Calculated properties

compound  space group  case  theory  remark  result
HZO  Pc, monoclinic  hafnium vacancy, polar orthorhombic phase, Hf and Zr in alternate (001) planes, charge -1, spin 1/2, about C1 symmetry, nucleus: Zr with 7 O at 1.98 to 2.29 Å, 4.63 Å from the atom with the most spin  HSE  the state is in doubt  ⁹¹Zr nuclear quadrupole coupling constant (NQCC) 27.3 MHz; EFG asymmetry (Vxx − Vyy)/Vzz 0.78; spin-up minus spin-down electron count in the atom's Voronoi cell 0.000 electrons
monoclinic zirconia  P2_1/c, monoclinic  vacancy–vacancy complex (V_O–V_O), charge +1, spin 1/2, on the O site with 4 Zr at a mean 2.21 Å and the O site with 3 Zr at a mean 2.09 Å, about C1 symmetry, nucleus: Zr with 6 O at 2.03 to 2.26 Å, with the most spin  r2SCAN on HSE06 geometries  not checked against measurements  ⁹¹Zr nuclear quadrupole coupling constant (NQCC) -55.4 MHz
zircon-type ZrSiO4  -  zirconium vacancy, charge -3, spin 1/2, about Cs symmetry, nucleus: Zr with 8 O at 1.97 to 2.38 Å, 2.37 Å from the atom with the most spin  HSE  this charge is never the stable one; the state is in doubt  ⁹¹Zr nuclear quadrupole coupling constant (NQCC) -45.5 MHz; EFG asymmetry (Vxx − Vyy)/Vzz 0.61; spin-up minus spin-down electron count in the atom's Voronoi cell -0.009 electrons; integrated s spin density inside the atomic PAW sphere -0.002 electrons; p-orbital spin population in the atom's PAW sphere -0.001 electrons; d-orbital spin population in the atom's PAW sphere -0.006 electrons
α-quartz SiO2  P3221  Zr on Si's site next to interstitial H, charge 0, spin 1/2, about C1 symmetry, nucleus: Zr with 4 O at 1.93 to 2.19 Å, part of the defect and with the most spin  HSE  not checked against measurements; this charge is never the stable one; the sign means little, as η is near 1  ⁹¹Zr nuclear quadrupole coupling constant (NQCC) 46.2 MHz; EFG asymmetry (Vxx − Vyy)/Vzz 1
diamond cubic Si  Fd-3m  interstitial Zr, charge +1, spin 3/2, about Td symmetry, nucleus: Zr with 10 Si at 2.52 to 2.81 Å, part of the defect and with the most spin  PBEsol on HSE06 geometries  not checked against measurements  ⁹¹Zr nuclear quadrupole coupling constant (NQCC) 0.00 MHz